Computed values

With an optimally tuned hybrid (PBE-based), we obtain for palladium(II) selenite (C2/m) a tuned fraction of short-range exact exchange of 24.2 % and a ⟨r²⟩ − ⟨r⟩² of the Wannier function used for tuning of 0.96 Å².